Task: estimate the transition-state theory on HSE06-D3(BJ)//r²SCAN+rVV10 result for the reaction O-H* + Ru(tmm)(CO)3 → O-Ru(CO)3(tmm·H)* (Ru(tmm)(CO)3 = tricarbonyl(trimethylenemethane)ruthenium) at a full inhibitor layer of (dimethylamino)trimethylsilane (bound by SiMe3(NMe2) + H* → SiC3H9* + C2H7N; 2.5 per nm²), less one molecule per cell, on α-cristobalite SiO2(101) with 4.9 single silanols per nm² (1.63 nm² cell, gas at 10 Pa) (remark: not checked against measurements; with estimated vibrations).
Answer: Arrhenius activation energy for reaction from the adsorbed state (250 °C) 1.26 eV, decadic logarithm of the rate coefficient in s⁻¹ for reaction out of the adsorbed state at 250 °C -0.1, log10(k_−1/s⁻¹) for the reverse step at 250 °C 2.7 and log10 of the forward turnover frequency in s⁻¹ at 250 °C, neglecting the reverse reaction -7.1

Q: What does transition-state theory on optB88-vdW//r²SCAN+rVV10 give for the reaction Ru(tmm)(CO)3 → Ru(tmm)(CO)2* + CO (Ru(tmm)(CO)3 = tricarbonyl(trimethylenemethane)ruthenium) at a full inhibitor layer of pyridine (bound by pyridine → C5H4N* + H*; 2.0 per nm²), less one molecule per cell, on a-MoO₃ surface (4.1 OH nm⁻²) representing the native oxide of molybdenum (1.46 nm² cell, gas at 10 Pa) (remark: not checked against measurements; from a constrained structure, not a true saddle; one patch of a glass that a learned potential made; with estimated vibrations)?
A: The log₁₀ of the net reaction rate per surface site (s⁻¹) at 150 °C, side reactions ignored is -9.9, the log₁₀ of the net reaction rate per surface site (s⁻¹) at 250 °C, side reactions ignored is -7.9 and the log₁₀ of the net reaction rate per surface site (s⁻¹) at 350 °C, side reactions ignored is -6.6.

Q: What does HSE06-D3(BJ)//r²SCAN+rVV10 give for the reaction [C8H17O3P]H* + HfCp(NMe2)3 → [C8H17O3P]Hf(C5H5)(NMe2)2* + HNMe2 (HfCp(NMe2)3 = (cyclopentadienyl)tris(dimethylamido)hafnium) at a full inhibitor layer of octylphosphonic acid (bound by OctPO3H2 + NH2* → PC8H18O3* + NH3; 4.3 per nm²), less one molecule per cell, on amorphous Si₃N₄ with surface densities of 4.3 NH₂ and 4.3 NH per nm² (1.16 nm² cell) (remark: not checked against measurements; its edge-sharing tetrahedra may be unusually reactive; one patch of a glass that a learned potential made; the reference layer relaxed to a lower form; the slab has a lower form)?
A: The ETS relative to the separated reactants is 1.16 eV, the ΔE‡ (from the adsorbed state) is 1.85 eV, the reaction energy from the separated reactants to the adsorbed products is -0.50 eV and the ΔE, separated reactants → separated products is 0.27 eV.

Q: What does r²SCAN+rVV10 give for the reaction C4H7O* → C3H7* + CO* at a full inhibitor layer of butanal (bound by butanal → C4H7O* + ½ H2; 6.1 per nm²) on Co(0001) (clean surface) (1.47 nm² cell)?
A: The Bader net atomic charge of the reacting Co at the saddle point is 0.18 e.

Task: estimate the ωB97M-V//r²SCAN+rVV10 result for the reaction HfCl4 → HfCl3* + Cl* at a full inhibitor layer of methanethiol (bound by MeSH + OH* → CH3S* + H2O; 3.3 per nm²) on a-HfO₂ with a surface OH coverage of 6.7 per nm² (1.19 nm² cell) (remark: not checked against measurements; one patch of a glass that a learned potential made).
Answer: reaction energy from the separated reactants to the adsorbed products -1.73 eV

Task: estimate the transition-state theory on rev-vdW-DF2//r²SCAN+rVV10 result for the reaction RuO4 → RuO3* + O* on Cu(100) carrying one Cl per two surface atoms in fourfold hollows, c(2×2) ordered (1.01 nm² cell, gas at 10 Pa) (remark: this method missed its lab check on sticking probabilities; a higher saddle may lie on the way; other bonds change too; the product can fall back, so it assumes a further step that takes 1 s; the saddle may be that of another motion; with estimated vibrations).
Answer: log₁₀ of the net reaction rate per surface site (s⁻¹) at 150 °C, side reactions ignored -14.0, log₁₀ of the net reaction rate per surface site (s⁻¹) at 250 °C, side reactions ignored -13.7, log₁₀ of the net reaction rate per surface site (s⁻¹) at 350 °C, side reactions ignored -13.5 and log₁₀ of the net reaction rate per surface site (s⁻¹) at 450 °C, side reactions ignored -13.3

Q: What does transition-state theory on r²SCAN+rVV10 give for the reaction [C2H5O]* + Mo(cht)(CO)3 → [C2H5O]Mo(cht)(CO)2* + CO (Mo(cht)(CO)3 = tricarbonyl(cycloheptatriene)molybdenum) at a full inhibitor layer of ethanol (bound by EtOH → C2H5O* + ½ H2; 6.7 per nm²), less one molecule per cell, on bare TiN(100) (1.78 nm² cell, gas at 10 Pa) (remark: not checked against measurements; a spectator ligand has slipped on or left its metal; no saddle was found; the products lie above the transition state; with estimated vibrations)?
A: The log₁₀ of the net reaction rate per surface site (s⁻¹) at 150 °C, side reactions ignored is -19.2, the log₁₀ of the net reaction rate per surface site (s⁻¹) at 250 °C, side reactions ignored is -15.4 and the log₁₀ of the net reaction rate per surface site (s⁻¹) at 350 °C, side reactions ignored is -12.8.

Q: What does r²SCAN+rVV10 give for (cyclopentadienyl)indium adsorbed on a full inhibitor layer of aniline (bound by aniline + OH* → C6H6N* + H2O; 4.5 per nm²), less one molecule per cell, on amorphous Al2O3 with 7.2 OH per nm² (1.11 nm² cell) (remark: one patch of a glass that a learned potential made; the slab has a lower form)?
A: The smallest separation between an In atom of the molecule and an H atom of an inhibitor is 3.11 Å, the elevation of the precursor's In above the highest non-hydrogen atom of the undisturbed layer is 2.8 Å and the net QTAIM (Bader) charge of the adsorbed species is 0.02 e.

Task: estimate the transition-state theory on rev-vdW-DF2//r²SCAN+rVV10 result for the reaction RuCp2 → C10H9Ru* + H* (by C-H scission; RuCp2 = bis(cyclopentadienyl)ruthenium) on disordered RuO2 layer on Ru(0001), with 3.8 OH per nm² (a model of ruthenium's native oxide) (1.57 nm² cell, gas at 10 Pa) (remark: this method missed its lab check on sticking probabilities; a higher saddle may lie on the way; a lower path may exist; its electronic state is in doubt; one patch of a glass that a learned potential made; the product can fall back, so it assumes a further step that takes 1 s; with estimated vibrations).
Answer: log₁₀ of the net reaction rate per surface site (s⁻¹) at 150 °C, side reactions ignored -13.0, log₁₀ of the net reaction rate per surface site (s⁻¹) at 250 °C, side reactions ignored -13.0, log₁₀ of the net reaction rate per surface site (s⁻¹) at 350 °C, side reactions ignored -13.2 and log₁₀ of the net reaction rate per surface site (s⁻¹) at 450 °C, side reactions ignored -13.3

Task: estimate the rev-vdW-DF2//r²SCAN+rVV10 result for the reaction O-H* + HfCl4 → O-HfCl3* + HCl at a full inhibitor layer of (dimethylamino)trimethylsilane (bound by SiMe3(NMe2) + H* → SiC3H9* + C2H7N; 2.8 per nm²), less one molecule per cell, on hydroxylated wurtzite ZnO(0001) (5.6 bridging OH/nm²) (1.44 nm² cell) (remark: not checked against measurements; the polar slab has an unscreened field).
Answer: ΔE, separated reactants → separated products -1.85 eV

Q: What does r²SCAN+rVV10 give for the reaction C4H10N* + H2 → BuNH2 + H* at a full inhibitor layer of butylamine (bound by BuNH2 → C4H10N* + ½ H2; 5.9 per nm²) on bare Mo(110) (1.54 nm² cell)?
A: The dTS(H–N) of the bond formed in the reaction is 1.30 Å, the H-H distance at the transition state, for a bond that the reaction breaks is 2.94 Å, the shorter of the two scissile nitrogen–molybdenum bond distances at the transition state is 2.24 Å, the nitrogen–molybdenum distance in the transition state for the longer of the two such bonds broken in the reaction is 2.50 Å, the lower limit of the transition-state imaginary frequency is 1224 cm-1 and the zero-point energy of the transition state less that of the separated reactants is 0.05 eV.

Task: estimate the HSE06-D3(BJ)//r²SCAN+rVV10 result for H2 adsorbed on amorphous WO3 with 4.1 OH per nm² (a model of tungsten's native oxide), carrying the product of Mo(PhEt)2 → Mo(PhEt)* + PhEt (1.46 nm² cell) (remark: not checked against measurements; one patch of a glass that a learned potential made; the precursor's own reaction is doubtful).
Answer: adsorption energy of the intact molecule, negative when bound -0.13 eV

Q: What does rev-vdW-DF2//r²SCAN+rVV10 give for the reaction Ta(NtBu)(NMe2)3 → C10H26N4Ta* + H* (by C-H scission; Ta(NtBu)(NMe2)3 = (tert-butylimido)tris(dimethylamido)tantalum) at a full inhibitor layer of butanethiol (bound by BuSH → C4H9S* + ½ H2; 5.7 per nm²), less one molecule per cell, on bare Ru(0001) (1.57 nm² cell) (remark: not checked against measurements; an unconfirmed saddle)?
A: The ETS relative to the separated reactants is 1.93 eV, the ΔE‡ (from the adsorbed state) is 2.59 eV and the change in transition-state energy on inhibition, inhibited minus uninhibited, most favourable site on each surface is 4.71 eV.

Task: estimate the optB88-vdW//r²SCAN+rVV10 result for the reaction Ru(tmm)(CO)3 → Ru(tmm)(CO)2* + CO (Ru(tmm)(CO)3 = tricarbonyl(trimethylenemethane)ruthenium) at a full inhibitor layer of butanethiol (bound by BuSH + NH2* → C4H9S* + NH3; 3.4 per nm²) on Si(100)-(2×1), with one NH2 and one H on each dimer, and every NH2 on the same side of the row (1.18 nm² cell) (remark: not checked against measurements).
Answer: reaction energy from the separated reactants to the adsorbed products 1.41 eV and ΔE, separated reactants → separated products 0.92 eV

Q: What does transition-state theory on optB88-vdW//r²SCAN+rVV10 (no better than guessing on published processes) give for the initial uptake of isopropoxodimethylaluminium with no inhibitor on Ru(0001) capped with a disordered RuO₂ layer bearing 3.8 OH/nm² (ruthenium native-oxide model) vs. amorphous SiO₂ with 4.1 OH/nm² (precursor at 10 Pa) (remark: r2SCAN+rVV10 missed its lab check on sticking probabilities; first steps on ideal surfaces, not a film's selectivity; one patch of a glass that a learned potential made; the reference surface relaxed to a lower form; the slab has a lower form; this approach missed its lab check on selectivity; uptake on SiO2 may be too high; uptake on oxidised Ru may be too high)?
A: The base-10 logarithm of the oxidized-Ru-to-SiO₂ uptake rate ratio at 150 °C is 0.0, the base-10 logarithm of the oxidized-Ru-to-SiO₂ uptake rate ratio at 250 °C is 0.0 and the base-10 logarithm of the oxidized-Ru-to-SiO₂ uptake rate ratio at 350 °C is 0.0.

Task: estimate the transition-state theory on optB88-vdW//r²SCAN+rVV10 result for the reaction Ru(EtCp)(dmpd) → C14H19Ru* + H* (by C-H scission, on the surface's metal atoms; Ru(EtCp)(dmpd) = (2,4-dimethylpentadienyl)(ethylcyclopentadienyl)ruthenium) on distorted cubic TaN(100), bare (1.54 nm² cell, gas at 10 Pa) (remark: r2SCAN+rVV10 missed its lab check on sticking probabilities; a higher saddle may lie on the way; a structure isn't fully relaxed; assumes that the H is carried off; crowded by its periodic images; its electronic state is in doubt; other bonds change too; the adsorbed molecule has a nearly broken bond; the ideal slab's distortion is peculiar to this cell).
Answer: log₁₀ of the net reaction rate per surface site (s⁻¹) at 150 °C, side reactions ignored -4.0, log₁₀ of the net reaction rate per surface site (s⁻¹) at 250 °C, side reactions ignored -0.5, log₁₀ of the net reaction rate per surface site (s⁻¹) at 350 °C, side reactions ignored 1.9 and log₁₀ of the net reaction rate per surface site (s⁻¹) at 450 °C, side reactions ignored 3.5

Task: estimate the optB88-vdW//r²SCAN+rVV10 result for the reaction [C4H10O3P]H* + MoF6 → [C4H10O3P]MoF5* + HF at a full inhibitor layer of butylphosphonic acid (bound by BuPO3H2 → PC4H10O3* + ½ H2; 5.4 per nm²) on W(110) (clean surface) (1.48 nm² cell) (remark: not checked against measurements; an unconfirmed saddle; its electronic state is in doubt; the adsorbed precursor is ionized, so this holds only at about one per cell).
Answer: ΔE‡ (from the adsorbed state) 1.17 eV

Q: What does transition-state theory on rev-vdW-DF2//r²SCAN+rVV10 give for H2 adsorbed on hydroxylated monoclinic ZrO2(-111), with 4.5 bridging OH per nm², carrying the product of O-H* + MoOCl4 → O-MoOCl3* + HCl (1.33 nm² cell, gas at 10 Pa) (remark: not checked against measurements)?
A: The log10(equilibrium coverage) of the molecularly adsorbed species at 250 °C, as a fraction of sites and with reactions neglected is -8.3.

Q: What does transition-state theory on rev-vdW-DF2//r²SCAN+rVV10 give for the reaction C5H14NSi* → CH2* + C4H12NSi* at a full inhibitor layer of (dimethylamino)trimethylsilane (bound by SiMe3(NMe2) → SiC5H14N* + ½ H2; 0.9 per nm²) on bare NiSi(010), in the setting Pnma, whose b is the shortest axis (1.13 nm² cell) (remark: r2SCAN+rVV10 missed its lab check on layers' densities and losses; faster ways of decomposing weren't searched; the product can fall back, so it assumes a further step that takes 1 s; the products may lie far above their lowest places; the slab has a lower form; with estimated vibrations)?
A: The log₁₀ of the net reaction rate per surface site (s⁻¹) at 150 °C, side reactions ignored is -10.9, the log₁₀ of the net reaction rate per surface site (s⁻¹) at 250 °C, side reactions ignored is -8.8, the log₁₀ of the net reaction rate per surface site (s⁻¹) at 350 °C, side reactions ignored is -7.4 and the log₁₀ of the net reaction rate per surface site (s⁻¹) at 450 °C, side reactions ignored is -6.4.

Q: What does optB88-vdW//r²SCAN+rVV10 give for the reaction HfCl4 → HfCl3* + Cl* at a full inhibitor layer of butanethiol (bound by BuSH → C4H9S* + H*; 3.6 per nm²) on CoSi₂(111) (bare, Si-Co-Si termination) (1.10 nm² cell) (remark: not checked against measurements; an unconfirmed saddle)?
A: The ETS relative to the separated reactants is -0.07 eV, the ΔE‡ (from the adsorbed state) is 0.48 eV and the change in transition-state energy on inhibition, inhibited minus uninhibited, most favourable site on each surface is 0.75 eV.

Q: What does transition-state theory on rev-vdW-DF2//r²SCAN+rVV10 give for the reaction Ru(dmpd)* + H2 → RuH(dmpd)* + H* (with that H on an atom that held the fragment) on amorphous Ta₂O₅ with 4.7 OH/nm² after O-H* + Ru(dmpd)2 → O-Ru(dmpd)* + Hdmpd (1.27 nm² cell, gas at 10 Pa) (remark: not checked against measurements; a lower path may exist; an unconfirmed saddle; one patch of a glass that a learned potential made; the adsorbed and transition states count from slightly different forms of the surface; the precursor's own reaction is doubtful; the product can fall back, so it assumes a further step that takes 1 s; the slab has a lower form; with estimated vibrations)?
A: The log₁₀ of the net reaction rate per surface site (s⁻¹) at 150 °C, side reactions ignored is -20.0, the log₁₀ of the net reaction rate per surface site (s⁻¹) at 250 °C, side reactions ignored is -18.1, the log₁₀ of the net reaction rate per surface site (s⁻¹) at 350 °C, side reactions ignored is -16.8 and the log₁₀ of the net reaction rate per surface site (s⁻¹) at 450 °C, side reactions ignored is -15.9.

Q: What does HSE06-D3(BJ)//r²SCAN+rVV10 give for the reaction Ru(dmpd)* + H2 → RuH(dmpd)* + H* (with that H on an atom that held the fragment) on Cu2O(100) with 5.6 bridging OH per nm² (a model of copper's native oxide), carrying the product of O-H* + Ru(dmpd)2 → O-Ru(dmpd)* + Hdmpd (1.43 nm² cell) (remark: not checked against measurements; the precursor's own reaction is doubtful; the reference surface relaxed to a lower form)?
A: The reaction energy to the adsorbed products relative to the separated reactants (annealed surface) is -0.50 eV.

Q: What does optB88-vdW//r²SCAN+rVV10 give for the reaction C4H10O3P* + H2O → BuPO3H2 + OH* at a full inhibitor layer of butylphosphonic acid (bound by BuPO3H2 → PC4H10O3* + H*; 3.8 per nm²) on bare C54-TiSi2(001) (1.57 nm² cell) (remark: r2SCAN+rVV10 missed its lab check on layers' densities and losses; the saddle may be that of another motion; the slab has a lower form)?
A: The ETS relative to the separated reactants is 0.08 eV.

Q: What does transition-state theory on optB88-vdW//r²SCAN+rVV10 give for bis(cyclopentadienyl)ruthenium adsorbed on 4H-SiC(0001), with one OH on each top Si atom (0.98 nm² cell) (remark: not checked against measurements; on the hexagonally stacked one of this polytype's two terraces)?
A: The molecular desorption activation energy from the local Arrhenius slope at 250 °C is 0.54 eV, the common logarithm of k_des in s⁻¹ for the molecularly adsorbed species leaving intact at 150 °C is 9.9, the common logarithm of k_des in s⁻¹ for the molecularly adsorbed species leaving intact at 250 °C is 11.1, the common logarithm of k_des in s⁻¹ for the molecularly adsorbed species leaving intact at 350 °C is 11.9 and the common logarithm of k_des in s⁻¹ for the molecularly adsorbed species leaving intact at 450 °C is 12.5.